Simulation summary

hexagonal NbVNi6 (No. 187); DFT (PBEsol); energy of formation -0.27 eV/atom
hexagonal Sr2PdGa3 (No. 187); r²SCAN-L (remark: doubtful: it includes the strain energy of another functional's geometry); energy of formation -0.61 eV/atom
Ni2HfGe2 (P4/nmm); r²SCAN-L (remark: doubtful: it includes the strain energy of another functional's geometry); energy of formation -0.42 eV/atom
hexagonal SrTiSn3 (No. 194); DFT (PBEsol); energy of formation -0.47 eV/atom
IrN2 (P21/c); N12; energy of formation 0.50 eV/atom
orthorhombic V3Ru5 (No. 55); r2SCAN meta-GGA; energy of formation -0.29 eV/atom
Ta4NbMo2 (Cmmm); PET-MAD-S 1.6 (machine-learned potential); energy of formation 0.00 eV/atom
tetragonal Ti2NbCN2 (No. 107); r²SCAN+SOC; energy of formation -1.44 eV/atom
Hf2Ti2P5 (C2/m); r2SCAN meta-GGA; energy of formation -1.10 eV/atom
monoclinic TlAu3O6 (No. 12), isolated sheet, 1 monolayer; r²SCAN+D3(BJ); energy of formation -0.24 eV/atom
rhombohedral Hf2ZnN (No. 166); DFT-LDA (remark: doubtful: it includes the strain energy of another functional's geometry); energy of formation -1.28 eV/atom
Zn2CdHgAs8 (C222); SOGGA; energy of formation 0.00 eV/atom
Ba2In2O5 (C2/m); r2SCAN meta-GGA; energy of formation -2.29 eV/atom
monoclinic Pb2HgO2Cl2 (No. 12); MS2 (remark: doubtful: it includes the strain energy of another functional's geometry); energy of formation -1.05 eV/atom
orthorhombic Cs4HF2Br (No. 47); DFT (PBEsol); energy of formation -1.78 eV/atom
Ti2Co3NiSiGe3 (P1); DFT (PBEsol); energy of formation -0.45 eV/atom